Computed values

a-InGaZnO4 obtained at a quenching rate of 3 K ps⁻¹, O atom (bonded to 2 Ga and 1 Zn; 2.69 Å from the defect) at interstitial H (charge -1; as a hydroxyl; nearest metals Ga at 2.4 Å, Zn at 2.5 Å, Zn at 2.6 Å, In at 2.7 Å and In at 2.8 Å); LAK on r²SCAN geometries (remark: such values missed their lab check; a learned potential made the glass; metals trap two of the electrons, and in HSE06 such forms are almost never as stable as charge +1; includes a lasting rearrangement of the glass); ¹⁷O NMR quadrupolar coupling parameter C_Q: 5.10 MHz